compound & space group & system & functional & chemical isomer shift of antimony with respect to InSb [mm/s] & Sb Mössbauer quadrupole coupling constant e²qQ [mm/s] & electric field gradient V$_{zz}$ at Sb [×10²¹ V/m²] & electric field gradient asymmetry η at the antimony nucleus \\
\hline
Au5InSb & P4/mmm & 121Sb Mössbauer spectrum & r2SCAN & -2.14 & -3.80 & 8.66 & 0.00 \\